Calculated properties

Within vdW-DF3-opt1, a neutral niobium-site vacancy (site 3 of 5) in Nb8As3P5 [Cmm2] (32-atom supercell, referenced to the pure elements) (remark: doubtful: it includes the strain energy of another functional's geometry) is found to have a formation energy of 4.7 eV.
A neutral cobalt-site vacancy (next to 8 Co and 4 Nb) in TaNbCo5Ni [P4/mmm] (32-atom supercell, referenced to the pure elements) was studied in MACE-MPA-0 (machine-learned potential), where its formation energy equals 2.1 eV.